When a pair made of lithium replacing gallium and germanium replacing gallium in GaN (charge -1, Cs symmetry, local vibrational mode: the 4th highest of 8, mainly a stretch of N-Li, in a phonon gap) is calculated with r²SCAN, the mode kinetic energy fraction on N at 2.02 Å from the defect's Li is 0.32, the fraction of the mode's kinetic energy localized on the defect's Li atom is 0.16, the KE(N)/KE(mode) for N at 2.01 Å from defect Li (higher ratio of 2 such atoms) is 0.14, the fraction of the mode's kinetic energy on an N atom 2.01 Å from the defect's Li (smaller fraction of 2 such atoms) is 0.12, the kinetic energy distribution (KED) fraction for one nitrogen atom in the vicinity of the defect is 0.06 and the kinetic energy distribution (KED) fraction for one gallium atom in the vicinity of the defect is 0.02.
We ran r²SCAN on a pair made of a vacant oxygen site and carbon replacing silicon in low quartz (SiO₂) (charge +2, C1 symmetry, local vibrational mode: the 2nd highest of 2 found about its light atoms) (remark: further local modes may be missing) and found that its fraction of the mode's kinetic energy localized on the defect's C atom is 0.67, its mode kinetic energy fraction on O at 1.29 Å from the defect's C is 0.16, its mode kinetic energy fraction on O at 1.28 Å from the defect's C is 0.11 and its vibration angle of the defect's C atom with respect to the c-axis is 57 deg.
We ran r²SCAN on nitrogen in an interstitial position in Si (charge +1, C2v symmetry, local vibrational mode: the highest of 2, mainly a stretch of Si-N) and found that its fraction of the mode's kinetic energy localized on the defect's N atom is 0.70, its fraction of the mode's kinetic energy on a Si atom 1.70 Å from the defect's N atom is 0.30 and its angle of the mode eigenvector to a ⟨100⟩ axis at the defect's nitrogen atom is 1 deg.
We ran r²SCAN on a pair made of hydrogen in an interstitial position and fluorine replacing oxygen in monoclinic HfO₂ (space group P2₁/c) (charge -2, at a 4-fold site of O, C1 symmetry, local vibrational mode: the 3rd highest of 3) and found that its fraction of the mode's kinetic energy localized on the defect's H atom is 0.96.